crystal  system  theory  remark  ⁶⁷Zn isotropic hf coupling [MHz]  smallest-magnitude principal value of the ⁶⁷Zn hyperfine tensor [MHz]  principal value of A(⁶⁷Zn) with the second-largest magnitude [MHz]  largest-magnitude principal component of the zinc-67 hyperfine interaction [MHz]
low-density a-InGaZnO4 (ρ = 4.75 g/cm³)  Zn atom (neighbours O at 1.89, 1.96, 1.96 and 2.07 Å; nearest metal Ga at 2.99 Å; 5.54 Å from the defect) at an O vacancy holding one H (charge 0; as H on metal; the missing O was bonded to 2 In and 1 Zn; nearest metals Zn at 1.7 Å, In at 2.3 Å, In at 2.4 Å, Ga at 3.2 Å and Ga at 3.7 Å)  r²SCAN  not checked against measurements; a learned potential made the glass; the isotropic part lacks core polarization; this form is never the stable one in HSE06  11.9  10.8  11.2  13.7